Calculated properties

| compound | symmetry | case | method | remark | result |
|---|---|---|---|---|---|
| diamond cubic Si | Fd-3m | Au on Si's site next to interstitial Fe, charge -1, spin 2, about Cs symmetry | PBEsol on HSE06 geometries | the ground state is unsure; another electronic state than HSE06's; not a gapped ground state in this method | combined contribution of all gold atoms to the net spin magnetisation 0.14 electrons; combined contribution of all iron atoms to the net spin magnetisation 2.19 electrons; combined contribution of all silicon atoms to the net spin magnetisation 1.67 electrons |
| tetragonal SrTiO$_{3}$ | I4/mcm | Au on the Ti site (AuTi), q = 0, S = 1/2, approximately C1 symmetry | r2SCAN on HSE06 geometries | this charge is never the stable one; some of the distortion may be the host's own | combined contribution of all gold atoms to the net spin magnetisation 0.41 electrons; combined contribution of all oxygen atoms to the net spin magnetisation 0.50 electrons; combined contribution of all strontium atoms to the net spin magnetisation -0.01 electrons; combined contribution of all titanium atoms to the net spin magnetisation 0.10 electrons |
| MgO | Fm-3m | Au on Mg's site, charge +1, spin 1, about Oh symmetry | HSE06 hybrid DFT | - | combined contribution of all gold atoms to the net spin magnetisation 0.92 electrons; combined contribution of all magnesium atoms to the net spin magnetisation 0.01 electrons; combined contribution of all oxygen atoms to the net spin magnetisation 1.07 electrons |
| zinc-blende Si$_{0.5}$Ge$_{0.5}$ | - | Au on the Si site (AuSi), an ordered alloy, charge +1, spin 1, about C1 symmetry | DD-PBE0 on HSE06 geometries | the ground state is unsure | combined contribution of all gold atoms to the net spin magnetisation 0.29 electrons; combined contribution of all germanium atoms to the net spin magnetisation 1.11 electrons; combined contribution of all silicon atoms to the net spin magnetisation 0.59 electrons |
| rutile SnO2 | P42/mnm | Au on Sn's site, charge -1, spin 1, about D2h symmetry | DD-PBE0 on HSE06 geometries | the ground state is unsure | combined contribution of all gold atoms to the net spin magnetisation 1.02 electrons; combined contribution of all oxygen atoms to the net spin magnetisation 0.95 electrons; combined contribution of all tin atoms to the net spin magnetisation 0.03 electrons |